{"formula": "ScAgP2S6", "sg": "P-31c", "xc": "r2SCAN", "electron effective mass m* [m_0]": 2.09}
{"formula": "ordered In0.625Ga0.125Al0.25P0.75As0.25", "sg": "Cm, No. 8", "xc": "PBE", "electron effective mass m* [m_0]": 0.06}
{"formula": "TiSiC2", "sg": "P6_3mc, No. 186", "xc": "PBEsol", "electron effective mass m* [m_0]": 0.36}
{"formula": "HfMoO5", "sg": "Pmn21", "xc": "PBEsol", "electron effective mass m* [m_0]": 1.05}